* Sr2ZnGeN (#2), neutral V_Ge, 30-atom supercell, referenced to the pure elements: r²SCAN formation energy E_f 0.26 eV
* Pt2S3 (#166), neutral V_S (site 3 of 3), supercell size: 40 atoms, chemical potential limit: Pt-rich: DFT-LDA (remark: doubtful: it includes the strain energy of another functional's geometry) formation energy E_f 1.45 eV
* GaB3N2P2 (#8), neutral Ga_P (next to 3 B), 32-atom supercell, referenced to the pure elements: r²SCAN+SOC (remark: doubtful: it includes the strain energy of another functional's geometry) formation energy E_f 1.35 eV
* MgCd2Se3 (#8), neutral Mg_i, 24-atom supercell, referenced to the pure elements: PBEsol+D3(BJ) (remark: doubtful: it includes the strain energy of another functional's geometry) formation energy E_f 1.22 eV
* TiV2MoN4 (P3m1), neutral Mo vacancy, 32-atom cell, from the pure elements: MS-PBEl (remark: doubtful: it includes the strain energy of another functional's geometry) formation energy E_f 2.51 eV
* CaMg14Zr (#187), neutral Ca_Mg (next to 2 Ca and 10 Mg), 32-atom supercell, referenced to the pure elements: PET-OMat-S (machine-learned potential) formation energy E_f 0.40 eV
* InSb3SeTe5 (#160), neutral Se_Te (site 4 of 5), 40-atom supercell, referenced to the pure elements: HSE06+D3(BJ) (remark: doubtful: it includes the strain energy of another functional's geometry) formation energy E_f -0.05 eV
* Cd6HgS4Se3 (#160), neutral S_i, 42-atom supercell, referenced to the pure elements: HSE (remark: doubtful: it includes the strain energy of another functional's geometry) formation energy E_f 1.46 eV
* Zn2BiSbO6 (R-3), neutral Zn vacancy, 40-atom cell, from the pure elements: r²SCAN+D3(BJ)-ATM formation energy E_f 4.86 eV
* Ni6InSb (P-6m2), neutral In-on-Ni antisite (site 2 of 2), 24-atom cell, from the pure elements: GGA-PBEsol formation energy E_f 1.25 eV
* Fe5Al4Si (#123), neutral Fe_Al (14-fold site), 40-atom supercell, referenced to the pure elements: GGA-PBEsol (remark: doubtful) formation energy E_f 0.66 eV
* Rb2CN2 (#12), neutral Rb_i, 35-atom supercell, referenced to the pure elements: r²SCAN formation energy E_f 3.05 eV